First-principles data

Formula	Space group	Case	Functional	Remark	Result
Ge(100)-(2×1), with one H on each dimer atom	-	Ge2H6 adsorbed, 1.28 nm² cell	transition-state theory on HSE06-D3(BJ)//r²SCAN+rVV10	not checked against measurements	log10 of the rate constant for non-dissociative desorption in s⁻¹ at 150 °C 10.2; log10 of the rate constant for non-dissociative desorption in s⁻¹ at 250 °C 11.3; log10 of the rate constant for non-dissociative desorption in s⁻¹ at 350 °C 12.0; log10 of the rate constant for non-dissociative desorption in s⁻¹ at 450 °C 12.5
Al(CH3CH(CH2)CH3)2Cl adsorbed on Al/Ir-terminated IrAl(110)	-	-	detailed balance with unit sticking on optB88-vdW//rev-vdW-DF2	the same calculation in rev-vdW-DF2 missed its lab check on binding energies; an adsorbate has partly split	log10 of the desorption rate constant in s⁻¹ at 200 °C -5.4; log10 of the desorption rate constant in s⁻¹ at 300 °C -1.1; log10 of the desorption rate constant in s⁻¹ at 400 °C 1.8
MoO2Br2	Cc	-	optB88-vdW//rev-vdW-DF2	not checked against measurements; has imaginary modes	harmonic-approximation Gibbs energy of formation, T = 200 °C, references solid Mo, p(O2) = 1 bar and p(Br2) = 1 bar -1.238 eV/atom; harmonic-approximation Gibbs energy of formation, T = 300 °C, references solid Mo, p(O2) = 1 bar and p(Br2) = 1 bar -1.173 eV/atom; harmonic-approximation Gibbs energy of formation, T = 400 °C, references solid Mo, p(O2) = 1 bar and p(Br2) = 1 bar -1.108 eV/atom
the gas-phase dissociation GaH3(NH3) → GaH3 + NH3	-	-	B2GP-PLYP-D3(BJ)//ωB97X-D3(BJ)	not checked against measurements	bond dissociation energy (BDE) at 0 K 0.83 eV
zinc-blende carborundum	-	Ni interstitial, uncharged	HSE06	-	isotropic on-site force constant of Ni 13.8 eV/Å²
amorphous In-Ga-Zn-O (In:Ga:Zn = 10:1:1)	-	13 O atoms (those within 4 Å of the defect) at interstitial H (charge -1; as H on metal; nearest metals In at 1.9 Å, In at 2.2 Å, In at 2.5 Å, In at 3.4 Å and In at 3.6 Å)	r2SCAN	not checked against measurements; a learned potential made the glass; usually not the lowest form at this charge; includes a lasting rearrangement of the glass; without the cell's charged background, about 0.2 eV higher per unit of positive charge	average initial-state O 1s core-level binding energy shift relative to the same atoms in the defect-free structure 0.04 eV
CoSi2	Fm-3m	fluorite-type structure, in compression along [111], other stresses relaxed	r2SCAN	-	ρv² of the softest acoustic phonon as q → 0 (compressive strain ε = 4%) 37.2 GPa; ρv² of the softest acoustic phonon as q → 0 (compressive strain ε = 6%) 21.4 GPa
loss of the CH3C(O)CC(CH3)O ligand from adsorbed Ir(CH3C(O)CC(CH3)O)(C2H4)2, giving Ir(C2H4)2* + CH3C(O)CC(CH3)O*, on Ir(111)	-	-	harmonic transition-state theory on optB88-vdW//rev-vdW-DF2	the same calculation in rev-vdW-DF2 missed its lab check on barriers; no saddle, as the path falls straight to the products	log₁₀ of the forward rate constant kf (s⁻¹) at 200 °C 13.0; log₁₀ of the forward rate constant kf (s⁻¹) at 300 °C 13.1; log₁₀ of the forward rate constant kf (s⁻¹) at 400 °C 13.0; 300 °C reverse rate constant per site at unit coverages, log10(k/s⁻¹) 7.6